DFT results

C dangling bond (backed by three Si, a C adatom over a second-layer C) with N in place of the C near the interface of SiO2 on the polar faces of 4H-SiC, depth 0.4 Å from interface 1 into amorphous SiO2, 4H-SiC Si face (0001) by hybrid DFT (HSE06) (remark: one site in one model) => net spin magnetic moment in charge state +2 0.00 μ_B, distance from the N atom to its nearest bonded neighbor, C, in the +2 charge state 1.618 angstrom, net atomic charge on the N atom from IAO population analysis, charge state +2 -0.62 e